dinickel boride (space group #140) by GGA-PBE => density of states within about 0.2 eV of the Fermi level 0.629 states/eV per atom
Ag2Ti2SiGe (space group Pmn21), (100) surface, 3.8 Å film by GGA-PBEsol => density of states within about 0.2 eV of the Fermi level 0.805 states/eV per atom
MnP-type palladium monosilicide, (010) facet, 6.9 Å thick film by GGA-PBEsol => density of states within about 0.2 eV of the Fermi level 0.364 states/eV per atom
Ti (space group Fm-3m), (110) surface, 8.6 Å film by PW91 => density of states within about 0.2 eV of the Fermi level 1.505 states/eV per atom
HfZrSe$_2$Te$_2$ (space group #6) by rev-vdW-DF2 => density of states within about 0.2 eV of the Fermi level 0.221 states/eV per atom
WRuO$_4$ (space group #65), (100) facet, 13.5 Å thick film by GGA-PBEsol => density of states within about 0.2 eV of the Fermi level 0.554 states/eV per atom
Mn2Fe2Co (space group C2/m), (100) surface, 11.5 Å film by WC => density of states within about 0.2 eV of the Fermi level 1.183 states/eV per atom, spin polarisation near the Fermi level 20.81 %, largest spin moment on one atom 3.275 μB
HfBiZn (space group #123), (110) facet, 4.6 Å thick film by GGA-PBEsol (remark: doubtful: the cells may differ in a second way, such as a distortion that only some of them made, so their differences needn't come from the stated change) => density of states within about 0.2 eV of the Fermi level 0.394 states/eV per atom